Calculations on the gas-phase reaction AlF3(NH2Me) → AlF3 + MeNH2 with a collision-limit estimate on CCSD(T)//PBE0-D3(BJ) (remark: not checked against measurements) yield a log₁₀ of the upper-bound high-pressure-limit rate coefficient in s⁻¹ at 200 °C of -1.9, a log₁₀ of the upper-bound high-pressure-limit rate coefficient in s⁻¹ at 300 °C of 1.5 and a log₁₀ of the upper-bound high-pressure-limit rate coefficient in s⁻¹ at 400 °C of 3.9.

With a collision-limit estimate on PBE0-D3(BJ), we obtain for the gas-phase reaction PCl4 → PCl3 + Cl (remark: not checked against measurements) a log₁₀ of the upper-bound high-pressure-limit rate coefficient in s⁻¹ at 200 °C of 3.7, a log₁₀ of the upper-bound high-pressure-limit rate coefficient in s⁻¹ at 300 °C of 5.8 and a log₁₀ of the upper-bound high-pressure-limit rate coefficient in s⁻¹ at 400 °C of 7.3.

With a collision-limit estimate on CCSD(T)//PBE0-D3(BJ), we obtain for the gas-phase reaction InEtCl2 → InCl2 + Et (remark: not checked against measurements) a log₁₀ of the upper-bound high-pressure-limit rate coefficient in s⁻¹ at 200 °C of -8.0, a log₁₀ of the upper-bound high-pressure-limit rate coefficient in s⁻¹ at 300 °C of -3.2 and a log₁₀ of the upper-bound high-pressure-limit rate coefficient in s⁻¹ at 400 °C of 0.2.

Calculations on the gas-phase reaction [AlH2(OtBu)]2 → 2 AlH2(OtBu) with a collision-limit estimate on CCSD(T)//PBE0-D3(BJ) (remark: not checked against measurements) yield a log₁₀ of the upper-bound high-pressure-limit rate coefficient in s⁻¹ at 200 °C of -7.8, a log₁₀ of the upper-bound high-pressure-limit rate coefficient in s⁻¹ at 300 °C of -2.8 and a log₁₀ of the upper-bound high-pressure-limit rate coefficient in s⁻¹ at 400 °C of 0.7.

With a collision-limit estimate on ωB97M-V//PBE0-D3(BJ), we obtain for the gas-phase reaction B(CF3)Cl2 → BCl2 + CF3 (remark: not checked against measurements) a log₁₀ of the upper-bound high-pressure-limit rate coefficient in s⁻¹ at 200 °C of -28.6, a log₁₀ of the upper-bound high-pressure-limit rate coefficient in s⁻¹ at 300 °C of -20.4 and a log₁₀ of the upper-bound high-pressure-limit rate coefficient in s⁻¹ at 400 °C of -14.6.

With a collision-limit estimate on ωB97M-V//PBE0-D3(BJ), we obtain for the gas-phase reaction Rh(MeCp)(C2H4)2 → Rh(C2H4)2 + MeCp (remark: not checked against measurements; unsure, as CCSD(T) disagrees) a log₁₀ of the upper-bound high-pressure-limit rate coefficient in s⁻¹ at 200 °C of -15.0, a log₁₀ of the upper-bound high-pressure-limit rate coefficient in s⁻¹ at 300 °C of -8.8 and a log₁₀ of the upper-bound high-pressure-limit rate coefficient in s⁻¹ at 400 °C of -4.5.

With a collision-limit estimate on ωB97M-V//PBE0-D3(BJ), we obtain for the gas-phase reaction GeHBr3 → GeHBr2 + Br (remark: not checked against measurements) a log₁₀ of the upper-bound high-pressure-limit rate coefficient in s⁻¹ at 200 °C of -16.4, a log₁₀ of the upper-bound high-pressure-limit rate coefficient in s⁻¹ at 300 °C of -10.5 and a log₁₀ of the upper-bound high-pressure-limit rate coefficient in s⁻¹ at 400 °C of -6.4.

With a collision-limit estimate on r2SCAN-D4//PBE0-D3(BJ), we obtain for the gas-phase reaction GeF3 → GeF2 + F (remark: not checked against measurements) a log₁₀ of the upper-bound high-pressure-limit rate coefficient in s⁻¹ at 200 °C of -16.4, a log₁₀ of the upper-bound high-pressure-limit rate coefficient in s⁻¹ at 300 °C of -10.6 and a log₁₀ of the upper-bound high-pressure-limit rate coefficient in s⁻¹ at 400 °C of -6.6.

With a collision-limit estimate on PBE0-D3(BJ), we obtain for the gas-phase reaction Ge(NMe2)(OiPr)3 → Ge(OiPr)3 + NMe2 (remark: not checked against measurements) a log₁₀ of the upper-bound high-pressure-limit rate coefficient in s⁻¹ at 200 °C of -12.8, a log₁₀ of the upper-bound high-pressure-limit rate coefficient in s⁻¹ at 300 °C of -7.0 and a log₁₀ of the upper-bound high-pressure-limit rate coefficient in s⁻¹ at 400 °C of -2.9.

Calculations on the gas-phase reaction BCpCl2 → BCpCl + Cl with a collision-limit estimate on ωB97M-V//PBE0-D3(BJ) (remark: not checked against measurements) yield a log₁₀ of the upper-bound high-pressure-limit rate coefficient in s⁻¹ at 200 °C of -37.2, a log₁₀ of the upper-bound high-pressure-limit rate coefficient in s⁻¹ at 300 °C of -27.8 and a log₁₀ of the upper-bound high-pressure-limit rate coefficient in s⁻¹ at 400 °C of -21.1.

With a collision-limit estimate on r2SCAN-D4//PBE0-D3(BJ), we obtain for the gas-phase reaction WMe6 → WMe5 + Me (remark: not checked against measurements) a log₁₀ of the upper-bound high-pressure-limit rate coefficient in s⁻¹ at 200 °C of 4.5, a log₁₀ of the upper-bound high-pressure-limit rate coefficient in s⁻¹ at 300 °C of 7.1 and a log₁₀ of the upper-bound high-pressure-limit rate coefficient in s⁻¹ at 400 °C of 8.9.

With a collision-limit estimate on ωB97M-V//PBE0-D3(BJ), we obtain for the gas-phase reaction AlFCl2 → AlFCl + Cl (remark: not checked against measurements) a log₁₀ of the upper-bound high-pressure-limit rate coefficient in s⁻¹ at 200 °C of -37.0, a log₁₀ of the upper-bound high-pressure-limit rate coefficient in s⁻¹ at 300 °C of -27.6 and a log₁₀ of the upper-bound high-pressure-limit rate coefficient in s⁻¹ at 400 °C of -21.0.

Calculations on the gas-phase reaction W(NtBu)2(OiPr)2 → W(NtBu)2(OiPr) + OiPr with a collision-limit estimate on PBE0-D3(BJ) (remark: not checked against measurements) yield a log₁₀ of the upper-bound high-pressure-limit rate coefficient in s⁻¹ at 200 °C of -25.0, a log₁₀ of the upper-bound high-pressure-limit rate coefficient in s⁻¹ at 300 °C of -16.9 and a log₁₀ of the upper-bound high-pressure-limit rate coefficient in s⁻¹ at 400 °C of -11.2.

With a collision-limit estimate on ωB97M(2)//PBE0-D3(BJ), we obtain for the gas-phase reaction HfEt3 → HfEt2 + Et (remark: not checked against measurements) a log₁₀ of the upper-bound high-pressure-limit rate coefficient in s⁻¹ at 200 °C of -11.7, a log₁₀ of the upper-bound high-pressure-limit rate coefficient in s⁻¹ at 300 °C of -6.3 and a log₁₀ of the upper-bound high-pressure-limit rate coefficient in s⁻¹ at 400 °C of -2.5.

Calculations on the gas-phase reaction LaCp2(SiMe3) → LaCp2 + SiMe3 with a collision-limit estimate on PBE0-D3(BJ) (remark: not checked against measurements) yield a log₁₀ of the upper-bound high-pressure-limit rate coefficient in s⁻¹ at 200 °C of -5.5, a log₁₀ of the upper-bound high-pressure-limit rate coefficient in s⁻¹ at 300 °C of -1.2 and a log₁₀ of the upper-bound high-pressure-limit rate coefficient in s⁻¹ at 400 °C of 1.7.

With a collision-limit estimate on CCSD(T)//PBE0-D3(BJ), we obtain for the gas-phase reaction WI6 → WI5 + I (remark: not checked against measurements; at the collision or kT/h limit) a log₁₀ of the upper-bound high-pressure-limit rate coefficient in s⁻¹ at 200 °C of 13.0, a log₁₀ of the upper-bound high-pressure-limit rate coefficient in s⁻¹ at 300 °C of 13.1 and a log₁₀ of the upper-bound high-pressure-limit rate coefficient in s⁻¹ at 400 °C of 13.1.